Calculations on the reaction In-O + H2S → In-SH + H-O of one molecule with one In-O bond in vitreous In₂O₃ (attack at the In of one InO6 unit, 2.15 Å bond taken as typical, leaving O shared by 3 In at 90° and 119° to this bond) with r²SCAN+rVV10 (remark: a learned potential made the glass; other bonds change too; the molecule falls apart with no barrier) yield a change in zero-point energy on reaction (from the free molecule and the empty glass) of 0.22 eV.
With r²SCAN+rVV10, we obtain for the etch step *Ir + *OH + HBr(g) → *Ir-Br + H2O(g) (HBr turning OH into H2O; once the site has reacted with 1 HBr) on clean IrO₂(110) (lateral cell area of 1.20 nm²) a zero-point energy correction to the reaction energy, from separated reactants to separated products of 0.01 eV.
Calculations on the etch step Br2(g) → 2 Br (each on 1 Ga) (Br2 breaking its Br-Br bond) on clean GaSb(110) surface (periodic slab with a lateral area of 1.58 nm²) with r²SCAN+rVV10 yield a zero-point vibrational energy (ZPVE) contribution to the reaction energy from isolated reactants to product of 0.01 eV.
Calculations on the reaction Zr-O + HCl → Zr-Cl + H-O of one molecule with one Zr-O bond in vitreous Zr₂Al₂O₇ (for cleavage of one typical Zr–O bond of length 2.18 Å, Zr center bound to 7 O, departing O bound to 1 Al and 3 Zr, angles at O of 99°, 99° and 131° to the bond) with r²SCAN+rVV10 (remark: a learned potential made the glass; other bonds change too; the molecule falls apart with no barrier; the attacked bond doesn't fully break; includes a lasting rearrangement of the glass) yield a change in zero-point energy on reaction (from the free molecule and the empty glass) of 0.19 eV.
With r²SCAN+rVV10, we obtain for the etch step (*N)2SiF2 + H(g) → (*N)SiF2• + *NH (H• breaking the Si-N back bond, from the N side; once the site has reacted with 1 HF) on amorphous Si₃N₄ surface bearing 4.3 fluorine atoms and 4.3 NH groups per square nanometer (Si–F = 1.58/1.58 Å and Si–N = 1.72/1.74 Å for one Si of the site before scission of its 1.74 Å bond, 1.16 nm² supercell) (remark: its edge-sharing tetrahedra may be unusually reactive; one patch of a glass that a learned potential made; one site of one small amorphous model; the surface is metastable, as it has a lower form) a zero-point vibrational energy (ZPVE) contribution to the reaction energy from isolated reactants to product of 0.27 eV.
Calculations on the etch step *Ta + *F → TaF(g) (the Ta is an adatom, and takes F from the terrace) on Ta(110) whose terrace holds 0.8 F atoms per nm² (lateral cell area of 1.23 nm²) with r²SCAN+rVV10 (remark: its electronic state is in doubt) yield a ZPE correction to the reaction energy toward the non-interacting products of -0.04 eV.
Calculations on the ligand transfer F* + B(CH3)3 → CH3* + BF(CH3)2, which hands CH3 to the added Al atom (originally bonded to 5 F) on α-AlF3(01-12) with one added AlF3 unit (1.92 nm² cell) with r²SCAN+rVV10 (remark: the product has a lower form) yield a zero-point energy correction to the reaction energy, from separated reactants to separated products of -0.02 eV.
Calculations on the etch step (*CH2)2(*O)SiF + HF(g) + NH3(g) → (*CH2)(*O)SiF2 + *CH3 + NH3(g) (HF breaking the Si-C back bond, with NH3 as the proton's relay; CH2 in place of two of the site's O neighbours) on α-cristobalite SiO2(101) with 4.9 single silanols per nm² (1.63 nm² cell) with r²SCAN+rVV10 yield a zero-point energy correction to the reaction energy, from separated reactants to separated products of 0.12 eV.
Calculations on the reaction Cl* + H* → HCl(g) (recombinative desorption) at neighbouring atoms of two dimers in one row (Ge-Cl and Ge-H) on Ga-substituted, otherwise H-terminated Ge(001)-2×1 (a single Ga, paired with the first atom in its dimer) (bare Ga (no H), cell area 2.56 nm²) with r²SCAN+rVV10 yield a difference in zero-point energy between the separated products and the reactant state (products minus reactant) of -0.06 eV.
With r²SCAN+rVV10, we obtain for the reaction P=O + HCl → P(Cl)-OH of one molecule with one P=O bond in BPSG with an atomic ratio B:P:Si = 3:2:14 (modeled as Si₂₈B₆P₄O₇₅) (at one 1.46 Å bond picked as typical, with the attacked P bonded to 4 O, and the double bond's O to 1 P) (remark: the glass is a bond-switching model; the molecule splits at another bond first) a change in zero-point energy on reaction (from the free molecule and the empty glass) of 0.15 eV.
Calculations on the reaction O-H* + O-SiH(NMe2)2* → (O)2SiH(NMe2)* + HNMe2 (later ligand exchange; following O-H* + SiH(NMe2)3 → O-SiH(NMe2)2* + HNMe2; the grafted Si is bonded to one O of the surface) on OH-terminated α-Al₂O₃(0001) with a bridging-OH coverage of 15.3 per nm² (1.37 nm² slab cell) with r²SCAN+rVV10 (remark: other bonds change too) yield a difference in zero-point energy between the separated products and the reactant state (products minus reactant) of 0.03 eV.
With r²SCAN+rVV10, we obtain for the reaction O-H* + O-SiH(NMe2)2* → (O)2SiH(NMe2)* + HNMe2 (later ligand exchange; following O-H* + SiH(NMe2)3 → O-SiH(NMe2)2* + HNMe2; the grafted Si is bonded to one O of the surface) on OH-functionalized Si(100)-(2×1) with one OH/H pair on each dimer, identically oriented throughout the row (periodic cell with a 1.18 nm² cross section) (remark: may be largely strain) a ZPE change from reactants to separated products of -0.02 eV.
Calculations on the reaction In-O + HBr → In-Br + H-O of one molecule with one In-O bond in vitreous InGaZnO₄ (at one 2.07 Å In–O bond chosen for a low-energy product, with the attacked In bonded to 6 O and the leaving O bonded to 1 Ga and 2 In at 98° and 159° to the bond) with r²SCAN+rVV10 (remark: a learned potential made the glass; other bonds change too; the molecule falls apart with no barrier) yield a change in zero-point energy on reaction (from the free molecule and the empty glass) of 0.17 eV.
Calculations on the etch step (*O)Si(OH)3 + H2O(g) → *OH + Si(OH)4(g) (H2O breaking the last Si-O back bond; once the site has reacted with 2 H2O) on amorphous Si₂N₂O with 1.7 × 10¹⁴ NH₂/cm², 3.4 × 10¹⁴ OH/cm² and 3.4 × 10¹⁴ NH/cm² (four-coordinate Si site, Si-O = 1.62/1.62/1.63/1.63 Å in the initial state, 1.62 Å bond dissociates, 1.18 nm² periodic cell) with r²SCAN+rVV10 (remark: its edge-sharing tetrahedra may be unusually reactive; one patch of a glass that a learned potential made; one site of one small amorphous model; the surface is metastable, as it has a lower form) yield a zero-point energy correction to the reaction energy from separated reactants to separated products of 0.01 eV.
Calculations on the etch step (*GeH)(*Si)2SiH + H(g) → (*GeH)(*Si)SiH2 + *Si• (H• breaking the Si-Si back bond) on dimerized Si₀.₅Ge₀.₅(100)-(2×1) with all dimer atoms singly capped by hydrogen (at a site with one Si that starts bonded to H at 1.49, Si at 2.35, Si at 2.36 and Ge at 2.46 Å, whose 2.36 Å bond breaks, 1.22 nm² cell) with r²SCAN+rVV10 (remark: one random arrangement of the alloy) yield a zero-point vibrational energy (ZPVE) contribution to the reaction energy from isolated reactants to product of 0.19 eV.
Calculations on the reaction O-H* + O-AlEt2* → (O)2AlEt* + C2H6 (later ligand exchange; following O-H* + AlEt3 → O-AlEt2* + C2H6; the grafted Al is bonded to one O and one OH of the surface) on hydroxylated hexagonal La₂O₃(0001) at a coverage of 10.0 OH per nm² (1.20 nm² slab cell) with r²SCAN+rVV10 (remark: may be largely strain; other bonds change too) yield a difference in zero-point energy between the separated products and the reactant state (products minus reactant) of 0.01 eV.
Calculations on the reaction S-S + NH3 → S-NH2 + H-S of one molecule with one S-S bond in amorphous GeS2 (at one 2.06 Å bond picked as typical, with the attacked S bonded to 1 S and 1 Ge, and the leaving S to 1 S and 1 Ge at an angle of 94° to the bond) with r²SCAN+rVV10 (remark: a learned potential made the glass; includes a lasting rearrangement of the glass) yield a change in zero-point energy on reaction (from the free molecule and the empty glass) of 0.02 eV.
With r²SCAN+rVV10, we obtain for the etch step *Ti + *OH + HF(g) → *Ti-F + H2O(g) (HF turning OH into H2O; once the site has reacted with 1 HF) on bare rutile TiO2(110) (1.15 nm² cell) (remark: sensitive to the slab's thickness) a zero-point energy correction to the reaction energy, from separated reactants to separated products of 0.03 eV.
Calculations on the ligand transfer F* + Ga(CH3)3 → CH3* + GaF(CH3)2, which hands CH3 to a top Al atom (originally bonded to 4 F and 2 O) on amorphous form of AlOF (lateral cell area of 1.39 nm²) with r²SCAN+rVV10 (remark: one site of one small amorphous model; the ligand ends on another atom; the starting site has a lower form) yield a zero-point energy correction to the reaction energy, from separated reactants to separated products of 0.00 eV.
With r²SCAN+rVV10, we obtain for the reaction Sb (adatom) + Si (top layer) → Sb (top layer) + Si (adatom) (an adatom's exchange into the top layer) on clean Si(001)-2×1, strained by +3.0% in its plane (2.51 nm² cell) (remark: a bare dimer is flat rather than buckled in some state; a structure isn't fully relaxed; its electronic state is in doubt; on this stretched face a flat dimer may be lower) a zero-point energy correction to the reaction energy of -0.01 eV.
With r²SCAN+rVV10, we obtain for the reaction O-H* + O-SnI3* → (O)2SnI2* + HI (later ligand exchange; following O-H* + SnI4 → O-SnI3* + HI; the grafted Sn is bonded to one O and one OH of the surface) on hydroxylated rutile SnO₂(110) with 4.7 terminal OH and 4.7 μ-OH per nm² (1.29 nm² slab cell) (remark: sensitive to the slab's thickness) a difference in zero-point energy between the separated products and the reactant state (products minus reactant) of -0.15 eV.
With r²SCAN+rVV10, we obtain for the reaction Cl* + H* → HCl(g) (recombinative desorption) at neighbouring atoms of two dimers in one row (Si-Cl and Ge-H) on strained Si₀.₇₅Ge₀.₂₅(001)-(2×1):H, lattice-matched in plane to Si (−1.0%), with the reaction site excluded from the H coverage (2.36 nm² slab cell) (remark: one random arrangement of the alloy) a difference in zero-point energy between the separated products and the reactant state (products minus reactant) of -0.07 eV.
Calculations on the reaction Ta-O + H2S → Ta-SH + H-O of one molecule with one Ta-O bond in vitreous Ta₂O₅ (for one 1.94 Å Ta–O bond selected for low product energy, attacked Ta coordinated by 6 O, leaving O by 2 Ta, Ta–O–Ta angle 133°) with r²SCAN+rVV10 (remark: a learned potential made the glass; other bonds change too; the attacked bond doesn't fully break) yield a change in zero-point energy on reaction (from the free molecule and the empty glass) of 0.17 eV.
Calculations on the etch step (*Ge)(*GeH)2GeCl + Cl2(g) → (*Ge)(*GeH)GeCl2 + *GeHCl (Cl2 breaking the Ge-Ge chain bond) on Ge(110), with one H on each top Ge atom (1.36 nm² cell) with r²SCAN+rVV10 (remark: a ligand bridges two atoms, which the equation doesn't show; other bonds change too) yield a zero-point vibrational energy (ZPVE) contribution to the reaction energy from isolated reactants to product of 0.00 eV.
Calculations on the ligand transfer F* + Si(CH3)4 → CH3* + SiF(CH3)3, which hands CH3 to the added Ga atom (originally bonded to 6 F) on GaF3(01-12) with one added GaF3 unit (2.01 nm² cell) with r²SCAN+rVV10 (remark: a surface atom is also pulled from its site; the product has a lower form) yield a zero-point energy correction to the reaction energy, from separated reactants to separated products of -0.03 eV.